DFT results

Formula & Space group & Functional & Volume [Å³ per atom] \\
\hline
BaSr$_2$CaSb$_2$O & #107 & PBEsol & 30.2 \\
ZnHg$_3$Ge$_2$Te$_8$ & #5 & PET-OMAD-S (machine-learned potential) & 31.0 \\